Simulation summary

compound; symmetry; functional; volume [Å³ per atom]
tetragonal SrScGa; P4/nmm; PET-OMAD-S (machine-learned potential); 27.6